DFT results

PET-MAD-S 1.6 (machine-learned potential) gives Va_Ta[0] in trigonal C₂SiTa (P3m1, no. 156) (supercell size: 36 atoms, reference: pure elements) a formation energy E_f of 2.4 eV.

PET-OMat-S (machine-learned potential) gives Va_Cd[0] in rhombohedral CdPbSeTe (R3m, no. 160) (supercell size: 28 atoms, reference: pure elements) a formation energy E_f of 1.4 eV.

LDA predicts that Va_S[0] in trigonal titanium disulfide (TiS₂) (P3̄m1, no. 164) (in the sulfur-rich limit, using a cell of 27 atoms) (remark: doubtful: it includes the strain energy of another functional's geometry) has a formation energy E_f of 2.3 eV.

MACE-MPA-0+D3(BJ) (machine-learned potential) predicts that W_Mo[0] (next to 3 S and 3 Se) in monoclinic ordered W₀.₅Mo₀.₅S₀.₅Se₁.₅ (Cm, no. 8) (supercell size: 24 atoms, reference: pure elements) has a formation energy E_f of 0.2 eV.

PBEsol predicts that Nᵢ[0] in trigonal CHfN₂Ti₂ (P3̄m1, no. 164) (supercell size: 24 atoms, reference: pure elements) has a formation energy E_f of 2.5 eV.

AM05 gives a neutral Sn vacancy (site 2 of 2) in Sn2GeSi3N8 (Pm) (28-atom cell, from the pure elements) (remark: doubtful: it includes the strain energy of another functional's geometry) a formation energy E_f of 8.1 eV.

MACE-MPA-0 (machine-learned potential) predicts that a neutral Ga-on-As antisite (site 1 of 6) in GaAl5As6 (P3m1) (48-atom cell, from the pure elements) has a formation energy E_f of 2.0 eV.

PBE predicts that Ni_Zr[0] in cubic Laves phase Ni₂Zr (in the nickel-rich limit, using a cell of 24 atoms) has a formation energy E_f of -1.7 eV.

SevenNet-l3i5 (machine-learned potential) gives Sn_Pb[0] in tetragonal PbSe₂Sn (P4/nmm, no. 129) (supercell size: 32 atoms, reference: pure elements) a formation energy E_f of 0.3 eV.

rev-vdW-DF2 gives a neutral W-on-Si antisite (3-fold site) in WRuSi (P31m) (27-atom cell, from the pure elements) (remark: doubtful: it includes the strain energy of another functional's geometry) a formation energy E_f of 2.2 eV.

r²SCAN predicts that Si_Ge[0] (site 2 of 4) in trigonal GeSi₂ (P3m1, no. 156) (in the germanium-rich limit, using a cell of 48 atoms) (remark: doubtful: it includes the strain energy of another functional's geometry) has a formation energy E_f of -0.1 eV.

PET-MAD-S 1.6 (machine-learned potential) gives a neutral Ag interstitial in rock-salt AgBr (Fm-3m) (32-atom cell, Ag-rich) a formation energy E_f of 1.4 eV.

PBEsol predicts that Va_O[0] in rutile (titanium dioxide) (in the oxygen-rich limit, using a cell of 24 atoms) has a formation energy E_f of 4.9 eV.

PBE predicts that Co_Ni[0] in tetragonal CoNiSi₄ (P4/mmm, no. 123) (supercell size: 24 atoms, reference: pure elements) has a formation energy E_f of -0.3 eV.

PET-OMat-S (machine-learned potential) predicts that Va_Al[0] (site 1 of 3) in rhombohedral ordered In₀.₅Al₁.₅O₃ (R3, no. 146) (supercell size: 40 atoms, reference: pure elements) has a formation energy E_f of 11.2 eV.

rev-vdW-DF2 predicts that Pb_S[0] (4-fold site) in hexagonal PbS₂Zn (P6₃mc, no. 186) (supercell size: 32 atoms, reference: pure elements) has a formation energy E_f of 2.8 eV.